Crystal	Space group	System	Theory	Remark	E$_{rel}$ (reference: Cm ordering, 61% unlike pairs) [meV/atom]
SnSiGe$_{2}$	Cm, #8	Cm-type order, 44% pairs of dissimilar atoms	r2SCAN	doubtful: it includes the strain energy of another functional's geometry	19.78